When GaAlAsP in #160 is calculated with derived from a search for surface states (r2SCAN) (remark: may differ on a face or cut of like energy), the share of the crystal's semilocal gap that the face keeps is 79 %.